First-principles data

- Mg(CN)2 (P-43m): DFT-r2SCAN formation energy per atom -0.1 eV/atom